Calculated properties

According to PBE+U, NiSnP2O8 (Pmc21) has a formation energy from the elements of -2.31 eV per atom. At the SCAN level, FeNaK3Cl6 (R-3m) (remark: doubtful: it includes the strain energy of another functional's geometry) shows a formation energy from the elements of -1.85 eV per atom.